DFT results

At the Tsu-Esaki tunnelling with the PBEsol/HSE06 barrier and PBEsol band mass level, the TiN–HfO2–SiO2 heterostructure with 2.3 nm of HfO2, 0.5 nm of SiO2 and an oxygen plane hosting 3 N shows a log₁₀ of the gate dielectric leakage of -3.43 A/cm².
At the Tsu-Esaki tunnelling with the PBEsol/HSE06 barrier and PBEsol band mass level, the HfN-gated HfO2/SiO2 bilayer (1.8 nm/0.7 nm) containing 1 cap-plane Zr along with 3 O-plane and 4 contact-plane vacancies shows a log₁₀ of the gate dielectric leakage of -1.54 A/cm².